At the r2SCAN+U level, Mn₃Nb(PO₄)₆ [R3] shows a magnetization of 0.055 T and a P(EF) of 94 %. According to r2SCAN+U+rVV10, KAgCrBr₆ [P312] has a magnetization of 0.084 T and a P(EF) of 100 %. At the r2SCAN+rVV10 level, Ba2AlPuS5 [Cmc21] shows a magnetization of 0.24 T. At the r²SCAN level, BaCuB2O5 [C2] shows a magnetization of 0.098 T.